According to ωB97M-V/SMD//B3LYP-D4, the first transition state in the aqueous cleavage of the Ge-O bond of Ge(OH)F2-OGe(OH)3 (a cluster model of GeO2) by acid hydrolysis with H3O⁺ (3 further explicit waters, etchant at 1 mol/L, associative path; at this point: Ge-O forms) has a bond order (Wiberg) of the Ge–O linkage to the departing fragment of 0.80, an intrinsic atomic orbital partial charge on the central germanium atom of 1.91 e, a net atomic charge of the leaving O from IAO population analysis of -0.92 e and a forming-bond Ge–O Wiberg index of 0.06.
At the ωB97M-V/SMD//B3LYP-D4 level, the first intermediate in the aqueous cleavage of the Ge-O bond of Ge(OH)3-OGeH3 (a cluster model of GeO2) by water (3 further explicit waters, in pure water, associative path; at this point: adduct) shows a bond order (Wiberg) of the Ge–O linkage to the departing fragment of 0.73, an intrinsic atomic orbital partial charge on the central germanium atom of 1.73 e and a net atomic charge of the leaving O from IAO population analysis of -0.92 e.